| compound | symmetry | method | result |
|---|---|---|---|
| Ba$_2$InGa$_2$As$_4$ (barium indium gallium arsenide) | No. 12 | r2SCAN+rVV10 | ρλ product along the least favorable axis 103 ×10⁻¹⁶ Ω m² |
| Ta4V2C3As3 | C2/c | r2SCAN | average QTAIM charge of Ta 1.66 e; average QTAIM charge of V 1.30 e; average QTAIM charge of C -1.95 e; average QTAIM charge of As -1.13 e |
| ScCr4Al8 | I4/mmm | r2SCAN | principal EFG component V$_{zz}$ at the Sc site 1.89 ×10²¹ V/m²; electric field gradient asymmetry η at the scandium nucleus 0.00; Sc NQCC (absolute value) 10.0 MHz; highest nuclear quadrupole resonance frequency of scandium 2.15 MHz; principal EFG component V$_{zz}$ at the Cr site -3.37 ×10²¹ V/m²; electric field gradient asymmetry η at the chromium nucleus 0.11 |
| Mg$_2$CoF$_6$ (magnesium cobalt fluoride) | No. 146 | r2SCAN+U | theoretical band gap 4.11 eV |
| Pt$_3$B (platinum boride) | No. 44 | r2SCAN | average QTAIM charge of Pt -0.19 e; average QTAIM charge of B 0.57 e |
| Y2IrGa | P4/mmm | r2SCAN | yttrium 4d occupation number per atom 2.1; mean energy of the filled yttrium 4d states measured from the Fermi level -2.50 eV; iridium 5d occupation number per atom 8.1; mean energy of the filled iridium 5d states measured from the Fermi level -2.42 eV; gallium 4s occupation number per atom 1.2; mean energy of the filled gallium 4s states measured from the Fermi level -6.62 eV |
| Pt$_3$Sn$_2$Sb (platinum tin antimonide) | No. 63 | r2SCAN | bare plasma frequency ω$_{pl}$ 5.58 eV; root-mean-square Fermi velocity 7.56 ×10⁵ m/s; resistivity–mean free path product (ρλ) 13.2 ×10⁻¹⁶ Ω m²; ω$_p$,min 5.11 eV; max. plasma freq. 5.86 eV; electrical resistivity times electron mean free path (ρ·λ) for transport along the best axis 11.9 ×10⁻¹⁶ Ω m² |
| Ca-Ni-Ga compound Ca$_3$Ni$_2$Ga$_4$ | No. 12 | r2SCAN | minimum nickel–gallium bond distance d$_{min}$ 2.41 angstrom; minimum calcium–gallium bond distance d$_{min}$ 3.05 angstrom |
| monazite-type LaAsO$_4$ | - | GW (G0W0@r2SCAN) | theoretical minimum direct band gap 7.46 eV; QP renormalization factor Z$_{VBM}$ 0.78; renormalisation factor Z at the conduction-band minimum 0.83; theoretical fundamental gap including spin–orbit effects 7.34 eV; theoretical smallest direct gap including spin–orbit coupling (SOC) 7.46 eV |
| Ba$_2$AlRuO$_6$ (barium aluminum ruthenium oxide) | No. 166 | r2SCAN | ⟨V$_{Bader}$⟩(Ba) 21.3 Å3; ⟨V$_{Bader}$⟩(Al) 3.2 Å3; ⟨V$_{Bader}$⟩(Ru) 9.7 Å3; ⟨V$_{Bader}$⟩(O) 12.5 Å3 |
| Cs3Nd2HoTe6 | C2/m | r2SCAN+rVV10 shifted to the HSE06 gap | zero-frequency electronic refractive index 2.48; high-frequency relative permittivity 6.14; index of refraction at 589 nm 2.79; long-wavelength birefringence 0.127; birefringence Δn at 589 nm 0.247; direct optical absorption onset E$_{onset}$ at 1 μm⁻¹ 2.66 eV |
| Y-Ag-In compound YAgIn$_6$ | No. 65 | r2SCAN | yttrium 4d occupation number per atom 2.3; mean energy of the filled yttrium 4d states measured from the Fermi level -2.23 eV; silver 4d occupation number per atom 9.8; mean energy of the filled silver 4d states measured from the Fermi level -5.09 eV; indium 5s occupation number per atom 1.2; mean energy of the filled indium 5s states measured from the Fermi level -5.22 eV |